Computed values

## Y₂IrSi₂ (010) surface (C2/m, #12), 4.2 Å film
HISS results
remark: doubtful: it includes the strain energy of another functional's geometry
surface energy: 1.80 J/m2

## NiCu₂Si (100) surface (I4̄m2, #119), 9.0 Å film
MACE-MPA-0 (machine-learned potential) results
surface energy: 1.56 J/m2

## WCo (P63/mmc), (10-10) surface, 12.4 Å film
r²SCAN results
surface energy: 3.36 J/m2

## Sc2Pt4AlGe (Amm2), (010) surface, 7.0 Å film
optB88-vdW results
remark: doubtful: it includes the strain energy of another functional's geometry
surface energy: 1.80 J/m2

## MgLaPt (100) surface (P4/nmm, #129), 4.2 Å film
MACE-MPA-0 (machine-learned potential) results
surface energy: 0.63 J/m2

## Fr₃IrF₆ (110) surface (Fm3̄m, #225), 13.6 Å film
PET-MAD-S 1.6 (machine-learned potential) results
remark: doubtful: the cells may differ in a second way, such as a distortion that only some of them made, so their differences needn't come from the stated change
surface energy: 0.20 J/m2

## Ta₂Mo (100) surface (P4/nmm, #129), 8.0 Å film
r²SCAN results
surface energy: 3.13 J/m2

## CeSn (P63/mmc), (10-10) surface, 11.3 Å film
HSE results
remark: doubtful: it includes the strain energy of another functional's geometry
surface energy: 0.51 J/m2

## PtAuSn4 (P4/mmm), (101) surface, 15.2 Å film
N12 results
remark: doubtful: it includes the strain energy of another functional's geometry
surface energy: 0.47 J/m2

## Ir3PtAl4 (P4/mmm), (110) surface, 4.1 Å film
r²SCAN+SOC results
remark: doubtful: it includes the strain energy of another functional's geometry
surface energy: 2.27 J/m2

## YAuO₂ (101̄0) surface (P6₃/mmc, #194), 15.3 Å film
DFT-LDA results
remark: doubtful: it includes the strain energy of another functional's geometry
surface energy: 0.97 J/m2

## MnRh₆Al₅ (010) surface (Cmmm, #65), 6.3 Å film
HSE results
remark: doubtful: it includes the strain energy of another functional's geometry
surface energy: 2.27 J/m2